Calculated properties

tetragonal Cd2Te3Zn (space group I-4m2), point defect Cu_Zn, 1-in-5 replacement by PBE0 (remark: doubtful: the step to a band edge, which was taken from another method's bands, may not hold here) -> calculated HOMO-LUMO energy gap ΔEHL 0.648 eV
trigonal MoSe2Te2W (space group P3m1), point defect P_Se (next to 3 W), P doping level: 12.5% by DFT-HSE06 -> calculated HOMO-LUMO energy gap ΔEHL 0.000 eV
Li6SbBi (space group R-3m), neutral Sb vacancy, under -0.5% of biaxial strain in the (0001) plane ({111} on the underlying cubic axes), 32-atom cell by B3LYP -> calculated HOMO-LUMO energy gap ΔEHL 0.374 eV, net spin magnetization integrated over the cell 1 μ_B, maximum local spin moment 0.019 μ_B
trigonal magnesium germanium nitride (MgGeN2) (space group P3m1), neutral point defect V_Mg, -2.25% biaxial strain in the (0001) plane of the ordered structure, 36-atom supercell by DFT-PBEsol -> calculated HOMO-LUMO energy gap ΔEHL 0.097 eV
Cd3Se2Te (space group P3m1), P substituting for Se (site 2 of 2), 25% P by DFT-PBEsol -> calculated HOMO-LUMO energy gap ΔEHL 0.000 eV
In3GaAl2P6 (space group P3m1), Sn substituting for P (site 4 of 6), 4.17% Sn by DFT-PBEsol (remark: doubtful: the moment doesn't fit the electron count, so bands are partly filled on this k-mesh) -> calculated HOMO-LUMO energy gap ΔEHL 0.000 eV
trigonal Hg3SeTe2 (space group P3m1) by DFT-PBEsol -> calculated HOMO-LUMO energy gap ΔEHL 0.000 eV
monoclinic Al3O6Sc (space group Cm), neutral point defect V_O (next to 2 Al and 1 Sc), 30-atom simulation cell by DFT-HSE06 -> calculated HOMO-LUMO energy gap ΔEHL 2.810 eV
SnPb3Se4 (space group Pm-3m), neutral Pb vacancy, 32-atom cell by RPBE -> calculated HOMO-LUMO energy gap ΔEHL 0.000 eV
trigonal AlGa3In2Sb6 (space group P3m1), neutral point defect V_In (site 1 of 2), 36-atom simulation cell by PBEsol+D3 (remark: doubtful: the moment doesn't fit the electron count, so bands are partly filled on this k-mesh) -> calculated HOMO-LUMO energy gap ΔEHL 0.000 eV
trigonal Mo2S2SeTe (space group P3m1), neutral point defect V_Mo (next to 3 S and 3 Te), 24-atom simulation cell by DFT (LDA) (remark: doubtful: the moment doesn't fit the electron count, so bands are partly filled on this k-mesh) -> calculated HOMO-LUMO energy gap ΔEHL 0.000 eV
Al3P2As (space group P3m1), neutral P interstitial, under -1.2% of biaxial strain in the (0001) plane ({111} on the underlying cubic axes), 24-atom cell by DFT-PBEsol (remark: doubtful: the moment doesn't fit the electron count, so bands are partly filled on this k-mesh) -> calculated HOMO-LUMO energy gap ΔEHL 0.000 eV
chalcopyrite AISe, point defect Ge_In, Ge doping level: 12.5% by DFT-PBE -> calculated HOMO-LUMO energy gap ΔEHL 0.000 eV
monoclinic Al2As4In3N (space group Cm), point defect Ga_Al (site 2 of 2), 1-in-6 replacement by HSE06+D3(BJ) -> calculated HOMO-LUMO energy gap ΔEHL 0.131 eV
trigonal GaInPSb (space group P3m1), point defect Sn_Ga (next to 4 P), Sn doping level: 12.5% by DFT-HSE06 -> calculated HOMO-LUMO energy gap ΔEHL 0.000 eV
α-gallium sesquioxide, point defect N_O, N doping level: 4.17% by HSE06@PBE -> calculated HOMO-LUMO energy gap ΔEHL 2.357 eV, net spin magnetization integrated over the cell 1 μ_B, maximum local spin moment 0.269 μ_B
GaAlAs2 (space group P2/m), neutral As-on-Ga antisite, 32-atom cell by DFT-PBE -> calculated HOMO-LUMO energy gap ΔEHL 0.000 eV
InGaAlP3 (space group Cm), neutral Al-on-P antisite (next to 2 Al, 1 Ga and 1 In), 36-atom cell by PBE0 -> calculated HOMO-LUMO energy gap ΔEHL 1.286 eV, maximum local spin moment 0.172 μ_B
CdZnO2 (space group P-4m2) by DFT (LDA) -> calculated HOMO-LUMO energy gap ΔEHL 0.000 eV
monoclinic Ge3O8Si (space group C2), neutral point defect V_Ge (site 2 of 2), 24-atom simulation cell by HSE06@PBE -> calculated HOMO-LUMO energy gap ΔEHL 2.396 eV, net spin magnetization integrated over the cell 4 μ_B, maximum local spin moment 0.582 μ_B
trigonal Ge4Si5Sn3 (space group P3m1) by DFT-r2SCAN -> calculated HOMO-LUMO energy gap ΔEHL 0.000 eV
monoclinic As8Ga7Hg (space group Cm), dopants on nearby sites by DFT-PBEsol -> calculated HOMO-LUMO energy gap ΔEHL 0.000 eV
rhombohedral GeO6Sc2Zn (space group R3), neutral point defect V_Sc (site 2 of 2), 40-atom simulation cell by DFT-PBE (remark: doubtful) -> calculated HOMO-LUMO energy gap ΔEHL 0.305 eV
Na6AsPS8 (space group P-4), neutral As-on-S antisite (next to 1 P), 32-atom cell by HSE06@PBE -> calculated HOMO-LUMO energy gap ΔEHL 0.846 eV, net spin magnetization integrated over the cell 1 μ_B, maximum local spin moment 0.263 μ_B